DFT results

- α-alumina, tantalum at an interstitial site, net spin 1 μB at charge +4 and 0 μB at charge +3: HSE06 + one-dimensional multiphonon theory (remark: the same atoms are lower as another defect; an unsure charge correction; one vibration describes it poorly; other routes probably dominate; depends on where the coupling is taken; such values missed their lab check badly, and real capture can be far faster) direct MPE electron capture cross section at 300 K (initial charge +4) 1.4e-20 cm², direct MPE electron capture cross section at 150 K (initial charge +4) 1.2e-20 cm², direct MPE electron capture cross section at 450 K (initial charge +4) 3.2e-20 cm², electron trapping coefficient at 300 K via direct multiphonon emission, trap charge state +4 prior to capture 2.7e-13 cm³/s, thermal activation energy of σ$_n$ near 300 K, electron capture at q = +4 0.03 eV
- rhombohedral lanthanum aluminate, cobalt atom occupying an aluminum lattice site, net spin 0 μB at charge 0 and 1 μB at charge -1, in a metastable form at charge -1: DD-r²SCAN + one-dimensional multiphonon theory with HSE06 coupling (remark: a lower electronic state was found; a real capture probably passes through an excited state; other routes probably dominate; such values missed their lab check badly, and real capture can be far faster) direct non-radiative multiphonon capture cross-section for holes at 300 K, defect initially in charge state -1 1.7e-23 cm²
- monoclinic gallium oxide, vacancy-zirconium pair ($\mathrm{Va_{O}}$–$\mathrm{Zr_{Ga}}$), on the Ga site with 6 O neighbours at a mean 2.00 Å and the O site with 4 Ga neighbours at a mean 2.01 Å, net spin 1 μB at charge +2 and 0 μB at charge +1, in a metastable form at charge +2 and +1: HSE06 + one-dimensional multiphonon theory (remark: one charge is never the lowest (negative U); the pair isn't bound at some charges; near or past the s-wave limit, so it only shows fast capture; such values missed their lab check badly, and real capture can be far faster) direct MPE electron capture cross section at 300 K (initial charge +2) 1.7e-13 cm², direct MPE electron capture cross section at 150 K (initial charge +2) 1.4e-13 cm², direct MPE electron capture cross section at 450 K (initial charge +2) 2.1e-13 cm², electron trapping coefficient at 300 K via direct multiphonon emission, trap charge state +2 prior to capture 3.7e-06 cm³/s, thermal activation energy of σ$_n$ near 300 K, electron capture at q = +2 0.01 eV
- diamond cubic silicon (Fd$\bar{3}$m), indium-gallium pair ($\mathrm{In_{Si}}$–$\mathrm{Ga_{Si}}$), net spin 1 μB at charge -1 and 0 μB at charge -2: DD-r²SCAN + one-dimensional multiphonon theory with HSE06 coupling (remark: the pair isn't bound at some charges; depends on where the coupling is taken; such values missed their lab check badly, and real capture can be far faster) direct MPE electron capture cross section at 300 K (initial charge -1) 9e-19 cm²
- ordered Hf$_{0.5}$Zr$_{0.5}$O$_2$ (Pc), tantalum atom occupying a hafnium lattice site, net spin 1 μB at charge 0 and 2 μB at charge -1: HSE06 + one-dimensional multiphonon theory (remark: such values missed their lab check badly, and real capture can be far faster) direct MPE electron capture cross section at 300 K (initial charge 0) 4.4e-15 cm², direct MPE electron capture cross section at 150 K (initial charge 0) 6.5e-15 cm², direct MPE electron capture cross section at 450 K (initial charge 0) 3.3e-15 cm², electron trapping coefficient at 300 K via direct multiphonon emission, trap charge state 0 prior to capture 3.8e-08 cm³/s, thermal activation energy of σ$_n$ near 300 K, electron capture at q = 0 -0.02 eV
- wurtzite beryllium oxide, hydrogen at an interstitial site, net spin 1 μB at charge 0 and 0 μB at charge -1: DD-r²SCAN + one-dimensional multiphonon theory with HSE06 coupling (remark: one charge is never the lowest (negative U); other routes probably dominate; such values missed their lab check badly, and real capture can be far faster) direct non-radiative multiphonon capture cross-section for holes at 300 K, defect initially in charge state -1 2.1e-21 cm²
- wurtzite AlN (P63mc), Ca on Al's site next to interstitial H, net spin 0 μB at charge 0 and 1 μB at charge -1, in a metastable form at charge -1: r²SCAN + one-dimensional multiphonon theory with HSE06 coupling (remark: one charge is never the lowest (negative U); one vibration describes it poorly; other routes probably dominate; such values missed their lab check badly, and real capture can be far faster) direct non-radiative multiphonon capture cross-section for holes at 300 K, defect initially in charge state -1 2.9e-18 cm²
- α-quartz germanium dioxide, vacant germanium site, net spin 1 μB at charge -3 and 0 μB at charge -4: HSE06 + one-dimensional multiphonon theory (remark: one charge is never the lowest (negative U); an unsure charge correction; the carrier changes its orbital on the way; one vibration describes it poorly; from an extrapolated curve; other routes probably dominate; such values missed their lab check badly, and real capture can be far faster) direct non-radiative multiphonon capture cross-section for holes at 300 K, defect initially in charge state -4 5.3e-20 cm², direct non-radiative multiphonon capture cross-section for holes at 150 K, defect initially in charge state -4 1.5e-20 cm², direct non-radiative multiphonon capture cross-section for holes at 450 K, defect initially in charge state -4 2.9e-19 cm², C$_p$ (300 K, direct multiphonon capture, defect charge q = -4 before capture) 1.9e-13 cm³/s, apparent activation energy E$_σ$ for hole capture at charge -4, from the cross-section near 300 K 0.08 eV